crystal & symmetry & method & result \\
\hline
KHgFe$_2$I$_8$ & P$\bar{1}$ & r2SCAN+U+rVV10 & shortest Fe–I bond length 2.57 Å; shortest Hg–I bond length 2.90 Å; shortest K–I bond length 3.92 Å \\
Ra4YMn3O12 & R-3m & r2SCAN+U & shortest Mn–O bond length 1.84 Å; shortest Y–O bond length 2.23 Å; shortest Ra–O bond length 2.93 Å \\
CsRb2CeCl8 & P2/m & r2SCAN+rVV10 & shortest Ce–Cl bond length 2.61 Å; closest Cl–Cl contact distance 2.73 Å; shortest Rb–Cl bond length 3.15 Å; shortest Cs–Cl bond length 3.64 Å \\
Mg$_7$Ga & I4/mmm & r²SCAN & shortest Mg–Ga bond length 3.05 Å; closest Mg–Mg contact distance 3.05 Å \\